First-principles data

| Formula | Space group | Case | Method | Remark | Result |
|---|---|---|---|---|---|
| PbNbP2O8 | C2/m | - | HSE06 | - | lowest q = 0 optical phonon frequency ν_opt (minus sign if imaginary) -26.98 1/cm |
| Pb5SnS5Te | P3m1 | (11-20) plane strained biaxially by -1% | r2SCAN+rVV10 | - | lowest q = 0 optical phonon frequency ν_opt (minus sign if imaginary) 21.27 1/cm |
| Pb5ZnS5Te | Cm | - | r²SCAN | - | lowest q = 0 optical phonon frequency ν_opt (minus sign if imaginary) 29.25 1/cm |
| Fr2LuAgBr6 | Fm-3m | +0.75% uniaxial strain along [110] | r²SCAN | - | lowest q = 0 optical phonon frequency ν_opt (minus sign if imaginary) 24.10 1/cm; direction-averaged optical dielectric constant 3.429; directionally averaged long-wavelength refractive index 1.852 |
| LuIrSi3 | I4mm | - | HSE06 | - | lowest q = 0 optical phonon frequency ν_opt (minus sign if imaginary) 86.15 1/cm |
| SnSi7 | Cm | +1.6% biaxial strain in the (001) plane | GFN1-xTB (tight binding) | - | lowest q = 0 optical phonon frequency ν_opt (minus sign if imaginary) 60.19 1/cm |
| InGeSb2 | R-3m | - | optB88-vdW | - | lowest q = 0 optical phonon frequency ν_opt (minus sign if imaginary) 74.09 1/cm |
| MoSSe | P3m1 | - | GFN1-xTB (tight binding) | doubtful: it relaxed to a cell whose proportions differ from the given one's by over 8% | lowest q = 0 optical phonon frequency ν_opt (minus sign if imaginary) 12.44 1/cm |
| NbSn3S2Se6 | P3m1 | - | r2SCAN+D3(BJ) | - | lowest q = 0 optical phonon frequency ν_opt (minus sign if imaginary) -80.59 1/cm |
| HfFeIrIn | F-43m | - | r²SCAN | - | lowest q = 0 optical phonon frequency ν_opt (minus sign if imaginary) 161.3 1/cm |
| MoNi5 | Cmmm | - | SevenNet-0 (machine-learned potential) | - | lowest q = 0 optical phonon frequency ν_opt (minus sign if imaginary) 164.7 1/cm |
| MgLaAuGa | F-43m | - | PET-OMat-S (machine-learned potential) | - | lowest q = 0 optical phonon frequency ν_opt (minus sign if imaginary) 66.25 1/cm |